Simulation summary

gas-phase dissociative ionization e⁻ + Ir(PMe3) → Ir⁺ + PMe3 + 2 e⁻
functional: B2GP-PLYP-D3(BJ)//ωB97X-D3(BJ)
remark: not checked against measurements; a ground state's spin is unsure
thermodynamic threshold energy at 0 K: 11.83 eV

electron-impact ion-pair formation from gas-phase GaH<sub>2</sub>(NH<sub>2</sub>) giving GaH(NH<sub>2</sub>)⁺ and H⁻
functional: B2GP-PLYP-D3(BJ)//ωB97X-D3(BJ)
remark: not checked against measurements
thermodynamic threshold energy at 0 K: 9.66 eV

process e⁻ + CF<sub>3</sub>OCF=CF<sub>2</sub> → CF<sub>3</sub>OCFCF⁻ + F (DEA, gas phase), parent molecule: perfluoro(methyl vinyl ether)
functional: PBE0-D3(BJ)//ωB97X-D3(BJ)
remark: not checked against measurements
thermodynamic threshold energy at 0 K: 2.95 eV

dissociative electron attachment to gas-phase RuCl(OH) yielding Ru(OH)⁻ + Cl
functional: r²SCAN-D4//ωB97X-D3(BJ)
remark: not checked against measurements; a ground state's spin is unsure
thermodynamic threshold energy at 0 K: 3.33 eV

MoOF⁺ + O + 2e⁻ channel in electron ionization of gaseous MoO<sub>2</sub>F
functional: ωB97M-V//ωB97X-D3(BJ)
remark: not checked against measurements; unsure, as CCSD(T) disagrees
thermodynamic threshold energy at 0 K: 14.49 eV

gas-phase dissociative electron attachment e⁻ + SiF2(OtBu) → SiF(OtBu)⁻ + F
functional: PBE0-D3(BJ)//ωB97X-D3(BJ)
remark: not checked against measurements
thermodynamic threshold energy at 0 K: 4.47 eV

dissociative (e,2e) reaction of gas-phase SbCl<sub>3</sub>(OH<sub>2</sub>) leading to neutral SbCl<sub>2</sub>(OH<sub>2</sub>) and the Cl⁺ ion
functional: r²SCAN-D4//ωB97X-D3(BJ)
remark: not checked against measurements
thermodynamic threshold energy at 0 K: 16.50 eV

the gas-phase ion-pair formation e⁻ + SnH(SiH3) → Sn(SiH3)⁺ + H⁻ + e⁻
functional: r²SCAN-D4//ωB97X-D3(BJ)
remark: not checked against measurements
thermodynamic threshold energy at 0 K: 9.09 eV